O solutes at the asymmetric Σ75 52.2° (3 -4 0)/(2 -11 10) interface in fcc Rh, minimum-energy arrangement found, solute density 3.69 atoms nm⁻² | PBEsol + Landauer transport (remark: the same calculation in r2SCAN missed its lab check on pure metals' clean boundaries; the solute changed the boundary's structure; a lower structure may exist) | specific resistance added to the clean boundary's: 0.068 fΩ m² | specific resistance: 0.491 fΩ m² | mean electron reflection probability (incident from the (3 -4 0) grain): 53.5 % | mean electron reflection probability (incident from the (2 -11 10) grain): 52.9 % | Landauer conductance per area: 1.083 ×10¹⁵ S/m²
silver incorporated on the ruthenium sublattice at the Σ5 (310) symmetric tilt grain boundary about [001] in CsCl-type RuAl, 1.18 solute atoms/nm² | LAK + Landauer transport (remark: the same calculation in r2SCAN missed its lab check on pure metals' clean boundaries; the solute hardly binds there; the solute's site lies off the boundary plane; may not be converged) | specific resistance added to the clean boundary's: -0.27 fΩ m² | specific resistance: 2.30 fΩ m² | mean electron reflection probability: 74.9 % | Landauer conductance per area: 0.3262 ×10¹⁵ S/m²